Formula, Space group, System, Functional, "S (900 K, doping 1e+18 cm⁻³) [μV K⁻¹]", "S (900 K, doping 1e+19 cm⁻³) [μV K⁻¹]", "S (900 K, doping 1e+20 cm⁻³) [μV K⁻¹]", "S (900 K, doping 1e+21 cm⁻³) [μV K⁻¹]"
gold monosulfide, C2/m, electron transport, HSE06 + spin-orbit coupling, -575, -425, -232, -79
Rb2Ba3Cu2Sb2S10, C2/m, electron transport, HSE06 + spin-orbit coupling, -691, -493, -296, -108